We ran ωB97M-V//PBE0-D3(BJ) on the gas-phase reaction WF5(OiPr) → WF5 + OiPr (remark: not checked against measurements; unsure, as CCSD(T) disagrees) and found that its bond dissociation enthalpy, ΔH_298 is 373.4 kJ mol⁻¹, its ΔG_r at 298 K and 1 bar is 315 kJ mol⁻¹, its ΔG_r at 500 K and 1 bar is 274 kJ mol⁻¹ and its ΔG_r at 700 K and 1 bar is 233 kJ mol⁻¹. When the gas-phase reaction GaH3(NCMe) → GaH3 + MeCN (NCMe: acetonitrile) is calculated with ωB97M(2)//PBE0-D3(BJ) (remark: this method missed its lab check), the bond dissociation enthalpy, ΔH_298 is 57.3 kJ mol⁻¹. When the gas-phase reaction AsF3 → AsF2 + F is calculated with ωB97M-V//PBE0-D3(BJ), the bond dissociation enthalpy, ΔH_298 is 482.9 kJ mol⁻¹, the ΔG_r at 298 K and 1 bar is 439 kJ mol⁻¹, the ΔG_r at 500 K and 1 bar is 410 kJ mol⁻¹ and the ΔG_r at 700 K and 1 bar is 380 kJ mol⁻¹. When the gas-phase reaction Si(SiH3)(OMe)3 → Si(SiH3)(OMe)2 + OMe is calculated with PBE0-D3(BJ) (remark: not checked against measurements), the bond dissociation enthalpy, ΔH_298 is 460.3 kJ mol⁻¹ and the reaction entropy at 298 K and 1 bar is 180 J/(mol K). When the gas-phase reaction Ir(MeCp)(CO)2 → Ir(MeCp)(CO) + CO is calculated with r2SCAN-D4//PBE0-D3(BJ) (remark: not checked against measurements; a ground state's spin is unsure), the bond dissociation enthalpy, ΔH_298 is 297.2 kJ mol⁻¹. We ran r2SCAN-D4//PBE0-D3(BJ) on the gas-phase reaction BaH2 → BaH + H (remark: not checked against measurements) and found that its bond dissociation enthalpy, ΔH_298 is 239.8 kJ mol⁻¹. We ran r2SCAN-D4//PBE0-D3(BJ) on the gas-phase reaction HfCp(NH2)3 → HfCp(NH2)2 + NH2 (remark: not checked against measurements) and found that its bond dissociation enthalpy, ΔH_298 is 405.9 kJ mol⁻¹. When the gas-phase reaction Pb(NH2)4 → Pb(NH2)3 + NH2 is calculated with r2SCAN-D4//PBE0-D3(BJ) (remark: not checked against measurements), the bond dissociation enthalpy, ΔH_298 is 161.9 kJ mol⁻¹.